Calculated properties

1. YMnCrO5 (P21/c): r2SCAN+U nearest neighbours (Cr–O) 1.84 Å, nearest neighbours (Mn–O) 1.90 Å, nearest neighbours (Y–O) 2.31 Å
2. NaCu2AmF8 (I422): r2SCAN meta-GGA nearest neighbours (Cu–F) 1.90 Å, nearest neighbours (Am–F) 2.36 Å, nearest neighbours (Na–F) 2.40 Å
3. AlPdRuTi (No. 99): r2SCAN meta-GGA nearest neighbours (Ti–Ru) 2.60 Å, nearest neighbours (Pd–Al) 2.63 Å
4. Ra₂TeSe₂ (No. 139): r2SCAN+rVV10 nearest neighbours (Te–Se) 2.86 Å, nearest neighbours (Ra–Se) 3.33 Å
5. CrIrBe4 (F-43m): r2SCAN meta-GGA nearest neighbours (Be–Be) 2.16 Å, nearest neighbours (Cr–Be) 2.54 Å, nearest neighbours (Ir–Be) 2.54 Å
6. LaSi2P6 (Cmc21): r2SCAN meta-GGA nearest neighbours (Si–P) 2.18 Å, nearest neighbours (P–P) 2.19 Å, nearest neighbours (La–P) 2.97 Å
7. UBi₂TlO₈ (No. 65): r2SCAN meta-GGA nearest neighbours (U–O) 2.06 Å, nearest neighbours (Tl–O) 2.07 Å, nearest neighbours (Bi–O) 2.26 Å
8. Ga₂Pt₉Pd (No. 123): r2SCAN meta-GGA nearest neighbours (Pt–Ga) 2.71 Å, nearest neighbours (Pt–Pt) 2.75 Å, nearest neighbours (Pd–Pt) 2.78 Å
9. Pt₂Ba₅Ge (No. 140): r2SCAN meta-GGA nearest neighbours (Pt–Pt) 2.82 Å, nearest neighbours (Ba–Pt) 3.30 Å, nearest neighbours (Ba–Ge) 3.57 Å
10. CuNd₂Ge₂O₈ (No. 8): r2SCAN+U nearest neighbours (Ge–O) 1.75 Å, nearest neighbours (Cu–O) 1.88 Å, nearest neighbours (Nd–O) 2.33 Å
11. Pu₂MnNa₃Se₆ (No. 12): r2SCAN+rVV10 nearest neighbours (Mn–Se) 2.75 Å, nearest neighbours (Pu–Se) 2.86 Å, nearest neighbours (Na–Se) 2.97 Å
12. C₁₁H₉F₃N₂O₃ (No. 2): r2SCAN+rVV10 nearest neighbours (C–H) 1.08 Å, nearest neighbours (O–N) 1.23 Å, nearest neighbours (C–N) 1.28 Å, nearest neighbours (C–F) 1.34 Å, nearest neighbours (C–O) 1.36 Å, nearest neighbours (C–C) 1.38 Å
13. Al5Ge (Cmmm): r2SCAN meta-GGA nearest neighbours (Al–Al) 2.80 Å, nearest neighbours (Al–Ge) 2.84 Å
14. Hg₆NaF₁₂ (No. 148): r2SCAN meta-GGA nearest neighbours (Na–F) 2.28 Å, nearest neighbours (Hg–F) 2.30 Å
15. C₁₀H₁₂N₂O₄Zn (No. 13): r2SCAN+rVV10 nearest neighbours (N–H) 1.02 Å, nearest neighbours (H–C) 1.08 Å, nearest neighbours (C–O) 1.25 Å, nearest neighbours (C–C) 1.38 Å, nearest neighbours (Zn–O) 1.95 Å
16. AuSr₆P₂N (No. 14): r2SCAN+rVV10 nearest neighbours (Sr–N) 2.56 Å, nearest neighbours (Sr–Au) 3.03 Å, nearest neighbours (Sr–P) 3.04 Å
17. Ca2Ni2In (C2/c): r2SCAN meta-GGA nearest neighbours (Ni–Ni) 2.35 Å, nearest neighbours (Ni–In) 2.63 Å, nearest neighbours (Ca–Ni) 3.00 Å
18. AgGdSi (No. 189): r2SCAN meta-GGA nearest neighbours (Ag–Si) 2.71 Å, nearest neighbours (Gd–Si) 2.96 Å
19. Np₂AgRb₃O₉ (No. 164): r2SCAN meta-GGA nearest neighbours (Np–O) 1.93 Å, nearest neighbours (Ag–O) 2.43 Å, nearest neighbours (Rb–O) 3.01 Å
20. Sn₁₂Ga₄Ba (No. 204): r2SCAN meta-GGA nearest neighbours (Ga–Sn) 2.81 Å, nearest neighbours (Ba–Sn) 3.77 Å
21. Au₂Sr₃As₄ (No. 12): r2SCAN+rVV10 nearest neighbours (As–As) 2.53 Å, nearest neighbours (Au–As) 2.54 Å, nearest neighbours (Sr–As) 3.22 Å
22. CuCa₂Si (No. 11): r2SCAN meta-GGA nearest neighbours (Cu–Si) 2.39 Å, nearest neighbours (Ca–Cu) 2.90 Å
23. K2MgBr2Cl2 (I4/mmm): r2SCAN+rVV10 nearest neighbours (Mg–Cl) 2.46 Å, nearest neighbours (Mg–Br) 2.68 Å, nearest neighbours (K–Br) 3.24 Å
24. FeRu5Al6 (Immm): r2SCAN meta-GGA nearest neighbours (Ru–Al) 2.51 Å, nearest neighbours (Fe–Al) 2.67 Å